Computed values

Crystal  System  Theory  Remark  Electron barrier height averaged over both interfaces [eV]  Mean VBO of the two electrode interfaces (EF − EV) [eV]
short-circuited RuO2(100)/ZrO2(001)/RuO2(100) capacitor with O-terminated electrodes and monoclinic P21/c ZrO2  8 cation planes thick, clamped to the polar phase's lattice, twofold axis a along the polar phase's long axis, rutile RuO2 strained to fit the film, abrupt single-domain model  RPBE on r²SCAN+rVV10 geometries  the same calculation in HSE06 missed its lab check; an electrode reconstructed  2.26  1.50